Computed values

Co₂PtW (P4/mmm, tetragonal) by RPA@PBEsol (remark: doubtful: it includes the strain energy of another functional's geometry) -> E_form -0.01 eV per atom
Al₅Cu₄Ir (P4/mmm, tetragonal) by PET-OMat-S (machine-learned potential) (remark: doubtful: it relaxed to a cell whose proportions differ from the given one's by over 8%) -> volume per atom 13.3 Å3/atom
AlAs₇In₆ (R3m, rhombohedral) by mBEEF -> calculated lowest direct bandgap 0.259 eV
NiAs-type IrSn (P6₃/mmc, hexagonal) by DFT-PBEsol -> DOS near E_F (about ±0.2 eV) 0.393 states/eV per atom, Fermi velocity averaged over the Fermi surface 7.780 10⁵ m/s
CaNiO (P42/mmc) by DFT-HSE06 -> calculated energy band gap 0.00 eV
CrSe₈Te₃ (P3̄m1, trigonal) by DFT (LDA) (remark: doubtful: it includes the strain energy of another functional's geometry) -> E_form -0.08 eV per atom
PdIn (Pm-3m), +1.5% biaxial strain in the (111) plane by DFT-r2SCAN -> volume per atom 17.8 Å3/atom
Bi₃O₉Ru₂Sc (C2/m, monoclinic) by MACE-MPA-0 (machine-learned potential) -> lowest Γ-point phonon frequency excluding acoustic modes (imaginary reported as negative) -167.4 cm-1
Ti2SnPtS8 (P3m1), -2.4% biaxial strain in the (0001) plane by r2SCAN+rVV10 -> strain perpendicular to the (0001) plane 1.970 %
Pb3HgS4 (P4/mmm) by PET-MAD-S 1.6 (machine-learned potential) -> lowest Γ-point phonon frequency excluding acoustic modes (imaginary reported as negative) -35.94 cm-1
MnTa₁₁ (Cmmm, orthorhombic) by DFT-PBEsol -> volume per atom 17.0 Å3/atom
HfSSe₃Sn (Pm, monoclinic) by r2SCAN+rVV10 -> E_form -1.01 eV per atom